* gaseous RuCpH(CO)⁺, doublet, cation of: carbonyl(cyclopentadienyl)hydridoruthenium: ωB97X-D3(BJ) spin population (Hirshfeld) of the terminal hydrogen attached to the central ruthenium 0.04, Hirshfeld fragment spin population ρ_spin of the carbonyl ligand 0.04